Simulation summary

linear response in r2SCAN gives TlCu4S3 (space group P4/mmm, no. 123) an electron-phonon coupling strength of 0.38. DFT-PBE predicts that Li2CuSi (space group P63/mmc) has a theoretical electronic band gap of 0.0 eV. DFT-r2SCAN predicts that CaCu5-type YNi5 has a ΔHf of -0.3 eV/atom. Measurements on it find a formation enthalpy of -204 kJ/mol (298 K, aluminium solution calorimetry). DFT-HSE06 predicts that CaGaSiN3 (space group Cc, no. 9) has a theoretical lowest direct bandgap of 4.93 eV, a mass density of 4.14 g/cm^3 and an energy above the convex hull of competing phases of -11 meV per atom. r2SCAN+rVV10 gives Sc2Ir2CdSb2 (space group P-4m2, no. 115) a net magnetization of 0.0 μ_B/atom. DFT-r2SCAN gives CaNb2S4 (space group Pbcm) a mass density of 4.22 g/cm^3, an energy above the convex hull of competing phases of 20 meV per atom and an atomisation energy per atom of 5.48 eV/atom. DFT-r2SCAN gives SrCa2P2 (space group P-3m1) a theoretical lowest direct bandgap of 2.29 eV. r2SCAN+D4 gives NdOBr (space group P4/nmm, no. 129) (remark: without LO-TO splitting) a top zone-centre optical mode of 486 cm^-1. Boltzmann equation in PET-MAD, on a structure that the potential relaxed and DFT didn't predicts that Bi2MgPtO6 (space group P21/c) (temperature: 300) has a mean LTC at 300 K (phonon Boltzmann equation, machine-learned force field) of 3.27 W/(m·K), a lattice contribution to the thermal conductivity at 300 K, maximum over all directions (Boltzmann transport, machine-learnt potential) of 3.85 W/(m·K), a smallest eigenvalue of κ_lat (ML potential, phonon BTE, T = 300 K) of 2.77 W/(m·K), a κL,max/κL,min at 300 K (MLIP, BTE) of 1.39, an average lattice thermal conductivity without isotope scattering at 300 K from the Boltzmann transport equation with a machine-learned interatomic potential of 3.27 W/(m·K) and a phonon ⟨Γ/ω⟩ at 300 K (MLIP, BTE) of 3.6 %. Boltzmann equation in PET-MAD, on a structure that the potential relaxed and DFT didn't predicts that MgSc2Se4 spinel (temperature: 300, grain: 50) has a κC/(κP + κC) at 300 K (phonon BTE, ML potential) of 3 %, a four-phonon scattering fraction for heat-carrying phonons at 300 K (BTE, MLIP) of 6 %, a phonon mean free path at which the normalized cumulative κL reaches 0.5 (BTE with an MLFF, T = 300 K) of 90.3 nm and an average lattice thermal conductivity at 300 K for a grain size of 50 nm (BTE, machine-learning potential) of 3.09 W/(m·K). r2SCAN+rVV10 gives LuIrIn (space group P-62m) a mass density of 13.27 g/cm^3, an energy above the convex hull of competing phases of 9 meV per atom, an atomisation energy per atom of 5.72 eV/atom and a DOS at EF of 0.57 per eV per atom. DFT-r2SCAN predicts that gamma-CaSO4 (space group P6222, no. 180) has a total (electronic + ionic) dielectric constant of 6. In experiments on CaSO4 (Cmcm), the static permittivity is 5.6. r2SCAN with independent particles and HSE06's gap, where absorption reaches 1 per μm gives Ca2BeN2 (space group I4/mmm, no. 139) (remark: by direct transitions alone, 0.97 eV above the indirect gap) an absorption onset (α = 1 μm⁻¹) of 2.98 eV. DFT-HSE06 predicts that RhGeSi2As3 (space group P1, no. 1) has a theoretical electronic band gap of 1.1 eV. DFT-HSE06 predicts that Cs2ZrI6 (space group P63mc, no. 186) has a theoretical electronic band gap of 2.6 eV. a learned potential, Reuss's bound at 300 K, on a structure that the potential relaxed and DFT didn't gives La5Pt3Al2 (space group I213, no. 199) a bulk modulus in the Reuss approximation at 300 K computed with a machine-learned force field of 73.3 GPa.